Calculations on FeCoTl2Te4 (I-42m) with r2SCAN yield a density of 7.10 g/cc, an E_hull (compound itself excluded from the hull) of 97 meV atom⁻¹ and an E_coh of 2.96 eV per atom.